tetragonal CoNi₄Ag₃ (P4mm) by DFT (PBEsol) => formation enthalpy 0.2 eV atom⁻¹
monoclinic H₄MnO₂Cl₂ (C2/m), uniaxially strained by +1.5% along [001] by LDA+U (remark: not the ground state) => average electron effective mass 0.43 m₀
Ti2VPtN (P4/mmm), -1.5% biaxial strain in the (110) plane, other dimensions held by PET-OMAD-S (machine-learned potential) => E_strain 9.356 meV per atom, direction-averaged in-plane stress σ_ip (positive for tension) -8.123 GPa
monoclinic Rb₄HClBr₂ (P2/m) by r²SCAN-L (remark: doubtful) => average electron effective mass 0.97 m₀